r2SCAN+rVV10 gives F-43m BN(110) on Fm-3m SrO(100), fit 2 a W_sep of 1.34 J/m², a minimum distance across the interface d_min of 1.50 Å and a potential step due to the interface dipole of 4.27 eV. r2SCAN+rVV10 predicts that P6/mmm CoSn(0001) on Fm-3m PtIn2(111) has a W_sep of 2.18 J/m², a minimum distance across the interface d_min of 2.58 Å and a contact potential difference V_CPD of 0.462 eV. r2SCAN+rVV10 predicts that a tetragonal Mo5Ge3(110)/face-centered cubic Au(111) stack has a W_sep of 2.95 J/m², a minimum distance across the interface d_min of 2.70 Å and a contact potential difference V_CPD of -0.762 eV. r2SCAN+rVV10 gives an orthorhombic WP2(010)/cubic Mo3Si(100) stack a W_sep of 3.22 J/m², a minimum distance across the interface d_min of 2.34 Å and a contact potential difference V_CPD of 0.967 eV. r2SCAN+rVV10 gives a hexagonal Ti(0001)/tetragonal Ba4As2O(001) stack (remark: this method failed a lab check: work of separation) a W_sep of 1.51 J/m². r2SCAN+rVV10 predicts that a trigonal TiSe2(0001)/monoclinic Sc2Si2O7(110) stack (remark: this method failed a lab check: work of separation) has a W_sep of 0.271 J/m². r2SCAN+rVV10 gives R-3m Ca2PI(10-14) on R-3m BaSiF6(11-20) a W_sep of 0.396 J/m², a minimum distance across the interface d_min of 2.37 Å and a potential step due to the interface dipole of 0.146 eV. r2SCAN+rVV10 predicts that Zn(0001)/tetragonal zirconia-structured HfO2(101) (remark: this method failed a lab check: a work of adhesion's change between two substrates) has a W_sep of 0.590 J/m² and an adhesion energy Wad (capped at twice the metal's surface energy) of 0.587 J/m². r2SCAN+rVV10 gives an ε-GaSe(0001)/rhombohedral MgAl2Se4(0001) stack a W_sep of 0.241 J/m², a minimum distance across the interface d_min of 3.92 Å and a potential step due to the interface dipole of 0.0351 eV. r2SCAN+rVV10 gives a cubic MgAg(110)/fcc Cu(111) stack a W_sep of 2.52 J/m², a minimum distance across the interface d_min of 2.49 Å and a contact potential difference V_CPD of -0.800 eV. r2SCAN+rVV10 gives a hexagonal Ti2GaC(0001)/cubic TiN(100) stack a W_sep of 3.05 J/m², a minimum distance across the interface d_min of 2.12 Å and a contact potential difference V_CPD of 1.97 eV. r2SCAN+rVV10 predicts that an orthorhombic Pb3O4(110)/rhombohedral Ba2NF(0001) stack has a W_sep of 0.483 J/m², a minimum distance across the interface d_min of 2.64 Å and a potential step due to the interface dipole of 1.05 eV. r2SCAN+rVV10 predicts that a tetragonal YB4(110)/tetragonal SrTiN2(001) stack (remark: this method failed a lab check: work of separation) has a W_sep of 2.12 J/m². r2SCAN+rVV10 gives Sb(0001)/brookite-structured TiO2(110) (remark: this method failed a lab check: a work of adhesion's change between two substrates) a W_sep of 0.340 J/m², an adhesion energy Wad (capped at twice the metal's surface energy) of 0.338 J/m² and a Young's contact angle of 82.8 °. r2SCAN+rVV10 gives a NaCl-type LiI(100)/monoclinic Y2Si2O7(110) stack a W_sep of 0.679 J/m², a minimum distance across the interface d_min of 1.86 Å and a potential step due to the interface dipole of 0.672 eV. r2SCAN+rVV10 predicts that an orthorhombic Ni3B(011)/MgCu2-type HfMo2(100) stack, lattice match 2 has a W_sep of 5.51 J/m², a minimum distance across the interface d_min of 2.19 Å and a contact potential difference V_CPD of 0.787 eV. r2SCAN+rVV10 gives a tetragonal Ta5Si3(101)/cubic YPd3(111) stack a W_sep of 3.54 J/m², a minimum distance across the interface d_min of 2.44 Å and a contact potential difference V_CPD of 0.128 eV. r2SCAN+rVV10 predicts that a tetragonal TiAl3(001)/rhombohedral CaCN2(01-12) stack (remark: this method failed a lab check: work of separation) has a W_sep of 0.957 J/m². r2SCAN+rVV10 gives a tetragonal ScVO4(101)/cubic AlAs(110) stack a W_sep of 0.741 J/m², a minimum distance across the interface d_min of 1.85 Å and a potential step due to the interface dipole of -1.26 eV. r2SCAN+rVV10 predicts that a tetragonal CuAlS2(101)/orthorhombic perovskite BaTiO3(010) stack has a W_sep of 1.44 J/m², a minimum distance across the interface d_min of 1.77 Å and a potential step due to the interface dipole of 2.09 eV. r2SCAN+rVV10 gives a tetragonal CuGaS2(101)/cubic GaAs(110) stack a W_sep of 0.774 J/m², a minimum distance across the interface d_min of 2.29 Å and a potential step due to the interface dipole of 0.177 eV. r2SCAN+rVV10 gives a cubic BP(111)B/hexagonal Al5C3N(0001) stack a W_sep of 1.95 J/m², a minimum distance across the interface d_min of 1.64 Å and a potential step due to the interface dipole of 2.81 eV. r2SCAN+rVV10 gives an orthorhombic PtGe2(110)/cubic BAs(110) stack (remark: this method failed a lab check: work of separation) a W_sep of 1.53 J/m². r2SCAN+rVV10 predicts that K(110)/TiN(110) has a W_sep of 1.02 J/m², an adhesion energy Wad (capped at twice the metal's surface energy) of 0.265 J/m², a Young's contact angle of 0 ° and an equilibrium interface separation deq of 2.45 Å.